DFT results

[PET-MAD, anharmonic (SCPH), static frequency at 300 K, on a structure that the potential relaxed and DFT didn't] TaTc2O9 (P-3m1), temperature: 300: static frequency of the lowest optical mode at Γ at 300 K by SCPH in a learned potential = 118 cm⁻¹